Calculated properties

gamma-MoC (P-6m2, #187), +3% (10-10) biaxial strain
functional: HSE
theoretical band gap: 0.0 eV
measured: unstrained MoC (NaCl type, Fm-3m): band gap 0 eV (a metal, no gap)

KRbGa2F6 (P1)
functional: vdW-DF2
atomic volume: 19 Å³/atom

BePbZnCdS4 (I-4)
functional: WC
CBM effective mass: 0.51 m0

trigonal Rb3ClI2 (P-3m1, #164)
functional: r²SCAN
E_f: -2.0 eV per atom